We ran RPBE on r²SCAN geometries on an Au_i center in NiSi2 [#225] (remark: not checked against measurements; it pushes an atom of Si off its site) and found that its Au defect formation energy (reference: elemental bulk Au) is 3.14 eV.
When a Sc_Ta center in Ta [#229] is calculated with optB86b-vdW on r²SCAN geometries (remark: not checked against measurements), the Sc defect formation energy (reference: elemental bulk Sc) is 0.83 eV.